DFT results

DD-RSH-CAM with spin-orbit coupling run on NaAlGeTe4 (space group I-4) finished: calculated band gap = 1.73 eV
r²SCAN run on NiPt2Be3(10-12) (space group P-3m1) finished: surface energy = 1.96 J/m²
r²SCAN run on LaPd5Si (space group P4/mmm) finished: bulk modulus = 138 GPa
HSE run on K4Cu2Te2S (space group C2/c) finished: calculated band gap = 2.84 eV
r²SCAN+rVV10 run on CdSiTe3 (space group C2/m), spin polarization neglected finished: volume = 33.3 Å³ per atom
r²SCAN run on Na3Bi2O6 (space group C2) finished: magnetic moment = 0.00 μB per atom
the RPA on the rivals' mixture (on r²SCAN's orbitals) run on Nb2GeB2 (space group Pmmn) finished: energy above the rivals' mixture by the RPA = 72 meV per atom
r²SCAN+U+rVV10 run on Cs2La2Ti3O10 (space group I4/mmm) finished: density = 5.78 g/cm³, energy above competing phases = -11 meV/atom